Computed values

Q: What does r²SCAN give for TaW2Mo (Imm2)?
A: The unscreened plasma energy of the conduction electrons is 6.73 eV, the lowest of the three principal unscreened plasma energies is 6.45 eV, the ħω of the lowest plasmon is 15.39 eV, the plasmonic quality factor −ε1/ε2 at 633 nm is 0.08, the solar absorptivity of the opaque material is 36 % and the daylight transmission at 10 nm thickness is 19 %.

Q: What does r²SCAN give for Co2ZnC (R-3m)?
A: The unscreened plasma energy of the conduction electrons is 2.82 eV, the lowest of the three principal unscreened plasma energies is 2.11 eV, the ħω of the lowest plasmon is 12.28 eV, the solar absorptivity of the opaque material is 49 %, the daylight transmission at 10 nm thickness is 26 % and the bandwidth of hyperbolic dispersion is 0.00 eV.

Task: estimate the r²SCAN result for Ir5Ga (Cmmm, No. 65).
Answer: unscreened plasma energy of the conduction electrons 4.36 eV, lowest of the three principal unscreened plasma energies 3.45 eV, plasmonic quality factor −ε1/ε2 at 633 nm 0.22, solar absorptivity of the opaque material 31 %, daylight transmission at 10 nm thickness 10 % and bandwidth of hyperbolic dispersion 0.00 eV

Task: estimate the r²SCAN result for Ba2Cu12Zn5 (R-3m, No. 166).
Answer: unscreened plasma energy of the conduction electrons 4.38 eV, lowest of the three principal unscreened plasma energies 4.14 eV, ħω of the lowest plasmon 10.85 eV, plasmonic quality factor −ε1/ε2 at 633 nm 1.3, solar absorptivity of the opaque material 26 % and daylight transmission at 10 nm thickness 35 %

Q: What does r²SCAN+rVV10 give for CaYbAsBr (R3m)?
A: The unscreened plasma energy of the conduction electrons is 0.60 eV, the lowest of the three principal unscreened plasma energies is 0.55 eV, the ħω of the lowest plasmon is 12.91 eV, the solar absorptivity of the opaque material is 78 %, the daylight transmission at 10 nm thickness is 72 % and the bandwidth of hyperbolic dispersion is 0.00 eV.

Task: estimate the r²SCAN result for Y2Cu5Zn5 (Pmmm).
Answer: unscreened plasma energy of the conduction electrons 5.40 eV, lowest of the three principal unscreened plasma energies 4.63 eV, ħω of the lowest plasmon 12.76 eV, plasmonic quality factor −ε1/ε2 at 633 nm 1.3, solar absorptivity of the opaque material 28 % and daylight transmission at 10 nm thickness 44 %

Task: estimate the r²SCAN result for Ti4Fe3Pt (P4/mmm, No. 123).
Answer: unscreened plasma energy of the conduction electrons 4.50 eV, ħω of the lowest plasmon 13.99 eV, solar absorptivity of the opaque material 43 %, daylight transmission at 10 nm thickness 25 %, bandwidth of hyperbolic dispersion 0.00 eV and average interband ε₂ between 800 and 2500 nm 33

Q: What does r²SCAN give for MgAgGa (P-62m, No. 189)?
A: The unscreened plasma energy of the conduction electrons is 5.73 eV, the lowest of the three principal unscreened plasma energies is 5.31 eV, the ħω of the lowest plasmon is 11.12 eV, the plasmonic quality factor −ε1/ε2 at 633 nm is 0.27, the solar absorptivity of the opaque material is 26 % and the daylight transmission at 10 nm thickness is 13 %.

Task: estimate the r²SCAN result for Sc12Ni5In (Immm, No. 71).
Answer: unscreened plasma energy of the conduction electrons 1.75 eV, lowest of the three principal unscreened plasma energies 1.42 eV, ħω of the lowest plasmon 13.19 eV, plasmonic quality factor −ε1/ε2 at 633 nm 0.16, solar absorptivity of the opaque material 43 % and daylight transmission at 10 nm thickness 28 %

Task: estimate the r²SCAN result for TiOs3Be8 (P3m1, No. 156).
Answer: unscreened plasma energy of the conduction electrons 3.74 eV, lowest of the three principal unscreened plasma energies 2.94 eV, ħω of the lowest plasmon 22.19 eV, solar absorptivity of the opaque material 43 %, daylight transmission at 10 nm thickness 17 % and bandwidth of hyperbolic dispersion 0.00 eV

Q: What does r²SCAN give for La3Cu2Sn4 (C2/m, No. 12)?
A: The unscreened plasma energy of the conduction electrons is 2.65 eV, the lowest of the three principal unscreened plasma energies is 2.17 eV, the ħω of the lowest plasmon is 12.86 eV, the solar absorptivity of the opaque material is 48 %, the daylight transmission at 10 nm thickness is 25 % and the bandwidth of hyperbolic dispersion is 0.00 eV.

Task: estimate the r²SCAN result for LaRu2Sb2 (I4/mmm).
Answer: unscreened plasma energy of the conduction electrons 3.55 eV, lowest of the three principal unscreened plasma energies 2.71 eV, ħω of the lowest plasmon 13.99 eV, solar absorptivity of the opaque material 51 %, daylight transmission at 10 nm thickness 29 % and bandwidth of hyperbolic dispersion 0.00 eV

Task: estimate the r²SCAN result for Zr2Zn3Ga3 (Pmmm, No. 47).
Answer: unscreened plasma energy of the conduction electrons 5.38 eV, lowest of the three principal unscreened plasma energies 5.25 eV, ħω of the lowest plasmon 15.04 eV, solar absorptivity of the opaque material 47 %, daylight transmission at 10 nm thickness 18 % and bandwidth of hyperbolic dispersion 0.00 eV

Task: estimate the r²SCAN result for FeNi2Cu (Pmmm, No. 47).
Answer: unscreened plasma energy of the conduction electrons 6.64 eV, lowest of the three principal unscreened plasma energies 5.88 eV, ħω of the lowest plasmon 11.44 eV, plasmonic quality factor −ε1/ε2 at 633 nm 0.27, solar absorptivity of the opaque material 32 % and daylight transmission at 10 nm thickness 18 %

Task: estimate the r²SCAN result for Mn5GaS8 (F-43m, No. 216).
Answer: unscreened plasma energy of the conduction electrons 1.84 eV, ħω of the lowest plasmon 1.19 eV, transparency window width above the plasmon energy 0.00 eV, solar absorptivity of the opaque material 68 %, daylight transmission at 10 nm thickness 61 % and average interband ε₂ between 800 and 2500 nm 11

Q: What does r²SCAN give for ZnAl (R-3m)?
A: The unscreened plasma energy of the conduction electrons is 10.44 eV, the lowest of the three principal unscreened plasma energies is 10.11 eV, the ħω of the lowest plasmon is 14.29 eV, the plasmonic quality factor −ε1/ε2 at 633 nm is 1.2, the solar absorptivity of the opaque material is 13 % and the daylight transmission at 10 nm thickness is 8 %.